crystal  space group  system  theory  result
ordered TiS₁.₂₅Te₀.₇₅  P3m1  +2.4% [11-20] uniaxial strain  rVV10  density of electronic states g(E) within roughly 0.4 eV on either side of the Fermi level 0.585 states/eV per atom; ΔE vs. the undeformed cell 3.192 meV/atom; applied uniaxial stress (σ > 0 for tension) 1.940 GPa
BeCdSSe  P3m1  -  r2SCAN meta-GGA  CBM effective mass 0.19 mₑ
chalcopyrite cadmium germanium diarsenide  -  +3% [110] uniaxial strain  GAM  lowest optical phonon frequency at Γ (imaginary shown as negative) 47.33 1/cm
SrYAgTe₃  Cmcm  -  DFT-LDA  harmonic mean of the directional hole effective masses 0.300 mₑ